Within r2SCAN, a PdZrF6(10-11) slab (R-3, no. 148) (terminated by a half layer of Pd over F) is found to have a filled surface states above valence top of 0.32 eV, an empty surface states below conduction bottom of 0.21 eV and a tensile surface stress averaged over directions of 0.0 N/m.
an ordered Cd0.75Zn0.25O(010) slab (Pmn21, no. 31) (terminated by O over CdZnO) was studied in r2SCAN, where its filled surface states above valence top equals 0.27 eV and its tensile surface stress averaged over directions equals -1.2 N/m.